DFT results

At the r²SCAN level, YMg3Au4 (P4/mmm, tetragonal) shows a bare intraband plasma frequency ħω_p of 6.95 eV, a minimum Drude plasma frequency over polarization directions of 6.78 eV, a lowest plasmon excitation energy of 10.57 eV, a plasmonic quality factor −ε1/ε2 at 633 nm of 1.9, a fraction of incident sunlight absorbed by an opaque specimen of 20 % and a light transmittance τv of a 10 nm layer of 36 %. According to r²SCAN, BaGaSn (P63/mmc, hexagonal) has a bare intraband plasma frequency ħω_p of 2.53 eV, a minimum Drude plasma frequency over polarization directions of 2.43 eV, a lowest plasmon excitation energy of 10.97 eV, a fraction of incident sunlight absorbed by an opaque specimen of 54 %, a light transmittance τv of a 10 nm layer of 26 % and a bandwidth of hyperbolic dispersion of 0.00 eV.